Crystal & Symmetry & System & Functional & Remark & Result \\
\hline
unsupported 6-cation-layer Hf₀.₅Zr₀.₅O₂ (001) slab cleaved from the monoclinic P21/c phase & - & alternating Hf and Zr planes, 2 O replaced by NH per 27 Å² cell on each surface & r2SCAN+rVV10 & not checked against measurements; sensitive to the arrangement of H & mean cation Bader charge in cation layer 1 (counted from the face with the higher vacuum level) 2.53 e; mean cation Bader charge in cation layer 2 (counted from the face with the higher vacuum level) 2.61 e; mean cation Bader charge in cation layer 3 (counted from the face with the higher vacuum level) 2.66 e; mean cation Bader charge in cation layer 4 (counted from the face with the higher vacuum level) 2.66 e; mean cation Bader charge in cation layer 5 (counted from the face with the higher vacuum level) 2.63 e; mean cation Bader charge in cation layer 6 (counted from the face with the higher vacuum level) 2.52 e \\
bixbyite In₂O₃ & - & platinum-for-indium substitution, In site with S₆ symmetry, charge state +1, free-carrier scattering neglected, defect concentration 1 × 10²⁰ cm⁻³ & HSE06 (partly with r2SCAN force constants) + T-matrix and Boltzmann transport & the same calculation in r2SCAN missed its lab check on dopants that give free carriers & mean phonon-defect scattering rate from the mass change alone (0.5 THz) 0.0074 ns⁻¹; mean phonon-defect scattering rate from the mass change alone (1 THz) 0.13 ns⁻¹; mean phonon-defect scattering rate from the mass change alone (1.5 THz) 0.87 ns⁻¹; mean phonon-defect scattering rate from the mass change alone (2 THz) 4.8 ns⁻¹; mean phonon-defect scattering rate from the mass change alone (3 THz) 36 ns⁻¹; mean phonon-defect scattering rate from the mass change alone (4 THz) 26 ns⁻¹ \\
Ti(NMe2)4 adsorbed on bare Mo(110) & - & molecular adsorption, coverage 0.89 nm⁻² & r2SCAN+rVV10 & this method missed its lab check & adsorption energy (negative if bound) -3.53 eV \\
benzene adsorbed on bare NiSi(010), in the setting Pnma, whose b is the shortest axis & - & molecular adsorption, coverage 0.89 nm⁻² & r2SCAN+rVV10 & the thin slab distorts; the surface is metastable, as it has a lower form & net Bader charge on the adsorbate -1.30 e; work function change on adsorption -0.92 eV \\
wurtzite Al₀.₇₅Sc₀.₂₅N with Ca on 6.25% of the cation sites and compensating vacancies on 2.08% of the N sites & - & zero stress, one Al₃₃Sc₁₂Ca₃N₄₇ special quasirandom structure (SQS), single-domain & PBEsol & not checked against measurements & piezoelectric constant e33 2.67 C/m²; piezoelectric constant e31 -0.66 C/m²; piezoelectric constant e15 -0.35 C/m²; piezoelectric constant e31,f of a clamped film -2.26 C/m² \\
tetragonal SnO & - & chlorine-for-oxygen substitution & DD-RSH-CAM + a hydrogenic model with r2SCAN's band mass & an unsure finite-size correction; the host's gap may be too wide; this method missed its lab check & transition level above valence band (+1/0) 0.49 eV; transition level below conduction band (+1/0) 0.01 eV \\
AlN & - & lithium-for-aluminum substitution complexed with a missing nitrogen atom, most stable geometry for each charge state & HSE06 & not checked against measurements & relaxation volume (charge 0) 4.1 Å³; slope of the formation energy with tensile biaxial strain in the (001) plane (charge 0) -106 meV/%; slope of the formation energy with tensile strain under uniaxial stress along [100] (charge 0, minimum over orientations) -40 meV/%; slope of the formation energy with tensile strain under uniaxial stress along [100] (charge 0, maximum over orientations) -33 meV/% \\
fluorinated alpha-Al₂O₃(0001), 15.3 F/nm² & - & ligand transfer F* + Ga(CH3)3 → CH3* + GaF(CH3)2, which hands CH3 to a top Al atom (originally bonded to 3 O and 3 F), simulation cell with a 1.37 nm² cross-section parallel to the surface & RPBE//r2SCAN+rVV10 & r2SCAN+rVV10 missed its lab check on barriers; other bonds change too & reverse barrier (from the adsorbed products) 0.77 eV; overall barrier (largest rise from any state to a later one, desorption included) 2.16 eV \\
GaN & - & yttrium-for-gallium substitution & HSE06 & - & distance from the Y atom to its nearest neighbour, N (charge 0) 2.15 Å; displacement of the Y atom from the lattice site (charge 0) 0.04 Å \\
Si(100)-(2×1) with two H per dimer, one on each dimer atom & - & reaction Si-H* + TiBr4 → Si-TiBr3* + HBr, cell footprint 1.18 nm² & r2SCAN+rVV10 & - & length of the new Ti-Si bond in the product 2.53 Å \\
a-InGaZnO₄ & - & O atom (bonded to 1 In, 1 Ga and 1 Zn; 2.44 Å from the defect) at an O vacancy holding two H (charge 0; as two H on metals; the missing O was bonded to 1 In, 1 Ga and 1 Zn; nearest metals Ga at 1.9 Å, Zn at 2.3 Å, In at 2.5 Å, Ga at 2.8 Å and Ga at 3.1 Å) & r2SCAN & not checked against measurements; a learned potential made the glass; includes a lasting rearrangement of the glass; with the core hole its sign may differ & initial-state O 1s binding-energy shift (relative to its element's mean in the defect-free film) -0.18 eV; initial-state O 1s binding-energy shift (relative to the same atom without the defect) -0.05 eV \\
Ta & #229 & freestanding nanowire (growth direction [111], diameter 0.75 nm), 7-atom repeat unit & PBEsol on rescaled r2SCAN geometries & not checked against measurements & excess energy over the bulk crystal (0 K) 1.686 eV/atom; excess energy per nominal surface area (0 K) 2.84 J/m² \\
amorphous In-Ga-Zn oxide (In:Ga:Zn = 3:1:1) & - & O atom (bonded to 3 In and 1 Ga; 2.99 Å from the defect) at interstitial H (charge -1; as a hydroxyl; nearest metals In at 2.5 Å, In at 2.6 Å, In at 2.7 Å, Zn at 2.8 Å and In at 2.8 Å) & HSE06 on r2SCAN geometries & such values missed their lab check; a learned potential made the glass; metals trap two of the electrons, and in HSE06 such forms are almost never as stable as charge +1; includes a lasting rearrangement of the glass & quadrupole coupling C_Q of ¹⁷O -2.21 MHz \\
amorphous In-Ga-Zn oxide (In:Ga:Zn = 4:1:1) & - & H atom (neighbours In at 1.91 Å (which has 5 O), In at 2.23 Å (4 O); nearest O at 2.62 and 2.64 Å) at an O vacancy holding one H (charge +1; as H on metal; the missing O was bonded to 3 In and 1 Ga; nearest metals In at 2.1 Å, Ga at 2.2 Å, In at 2.3 Å, In at 2.7 Å and Zn at 3.0 Å) & r2SCAN & such values missed their lab check, which had only other elements; a learned potential made the glass & quadrupole coupling C_Q of ²H 0.022 MHz; field-gradient asymmetry η 0.15 \\
F₂ adsorbed on α-cristobalite SiO₂(101) with a mixed termination of 2.4 trimethylsiloxy and 2.4 OH nm⁻² & - & molecular adsorption, coverage 0.61 nm⁻² & ωB97M-V//r2SCAN+rVV10 & not checked against measurements; one of several forms of this termination; at best metastable, as a reacted form is lower in r2SCAN+rVV10 & adsorption energy (negative if bound) -0.11 eV \\
interstitial hydrogen near the interface between amorphous Al₂O₃ and the underlying amorphous In₃GaZn₂O₈ & - & on the a-In₃GaZn₂O₈ side, 2.8 Å from interface 1, bonds: 1 O at charge +1, 1 In and 1 Zn at charge -1 & HISS & one site in one model; shallow levels aren't counted; its depth differs with its charge & stable charge across the gap of amorphous In3GaZn2O8 1 e \\